r2SCAN meta-GGA run on H interstitial near the m-ZrO₂(001)/a-SiO₂ interface, depth of 0.7 Å in amorphous SiO₂ from interface 1, 1 O neighbor(s) in charge state +1, 1 Si neighbor(s) in charge state -1 (remark: one site in one model; a metastable level in HSE06; the same calculation in HSE06 missed its lab check) finished: transition level above valence band of monoclinic ZrO2 (0/-1) = 1.56 eV